Simulation summary

According to rev-vdW-DF2, the reaction cyclo[C(C(CH2)(CH3))CHCHC(CH3)(O)CHCH]* + O* → cyclo[C(C(CH)(CH3))CHCHC(CH3)(O)CHCH]* + OH* on Ru(10-11) has a TS C···H distance (bond cleavage) of 1.47 Å, a H–O distance in the transition state, forming bond of 1.38 Å, a magnitude of the imaginary frequency at the transition state in the rigid-slab approximation of 1563 cm^-1, a net Bader charge of the adsorbate at the transition state of -1.80 e and a ZPE correction to E_a,fwd of -0.15 eV.